Simulation summary

crystal; space group; case; method; remark; result
(1 1 0) CoIrMo2 surface; P4/mmm; 3.8 Å thick; r2SCAN; -; work function 4.5 eV
(0 0 1) Al3Co2 surface; I4/mmm; 14.1 Å thick; PBEsol; -; "density of states within about 0.2 eV of the Fermi level 0.376 states/eV per atom; spin polarisation near the Fermi level 38.59 %; largest spin moment on one atom 0.638 μB"
Ag3Al2NiTi6; I4mm; -; r2SCAN+rVV10; -; theoretical band gap 0.0 eV
Ge7Si; P-4m2; P at the Ge position (site 1 of 4), 1 out of 28; PBEsol; -; theoretical gap between filled and empty levels 0.000 eV
(1 0 0) N3Sc2Y surface; P2_1/m; 5.6 Å thick; HSE06; -; theoretical smallest direct gap 1.205 eV
Sr3La4O9; R3; -; HSE06; -; volume 19 Å³/atom
Pt2SSe7V2; Pm; -; PBEsol+DMFT; -; "largest lasting moment of a d shell in the paramagnet 1.050 μB; largest instantaneous moment of a d shell 1.998 μB"
Mg4O12TiZr3; P-1; -; PBEsol; -; theoretical band gap 2.8 eV
K2MgC2O6; R-3m; neutral Mg vacancy, 44-atom cell; r2SCAN; -; "mean outward shift of the defect site's first shell of neighbours 0.303 Å; largest shift of a host atom 0.344 Å"
InN7Sc6; R-3; neutral Sc vacancy, 28-atom supercell; r2SCAN+SOC; doubtful: the moment doesn't fit the electron count, so bands are partly filled on this k-mesh; "net spin moment of the cell 1.878 μB; largest spin moment on one atom 0.397 μB; largest orbital moment on one atom, in size 0.001 μB"
Ca2IrNi4Sb3; C222; Ag at the Ni position (site 3 of 3), 1 out of 12; r2SCAN; -; "lattice constant a 5.949 Å; lattice constant b 5.895 Å; lattice constant c 10.68 Å; mean distance from the doped site to its 5 nearest neighbours 2.739 Å; change in volume per atom 1.687 %"
Rb2Cd2SSe2; C2/m; neutral Cd vacancy, 28-atom cell; r2SCAN; doubtful; net spin moment of the cell 1.996 μB
(10-10) In2Mg6Zn surface; P-62m; 21.0 Å thick; HSE06; -; theoretical band gap 0.0 eV
(1 0 0) CdSSe2Zn2 surface; I-4m2; 4.0 Å thick; PBEsol; -; ionization energy 5.5 eV
AlCuIrZr; F-43m; neutral Ir vacancy, 32-atom supercell; r2SCAN; -; "mean outward shift of the defect site's first shell of neighbours -0.031 Å; largest shift of a host atom 0.127 Å"
NiSe; P42/mnm; (101) surface, 9.3 Å film; r2SCAN; -; theoretical band gap 0.0 eV